orthorhombic yttrium lutetium aluminum oxide (Y3Lu3Al2O2) (Fmmm) | r²SCAN+rVV10 (remark: doubtful: the cell and its end members may not have kept one structure) | alloy formation enthalpy from the Pm-3m parent compounds Y3AlO and Lu3AlO: 1.422 meV/atom